Computed values

| crystal | symmetry | functional | computed band gap Eg [eV] |
|---|---|---|---|
| HfSiSe | P4/nmm | WC | 0.00 |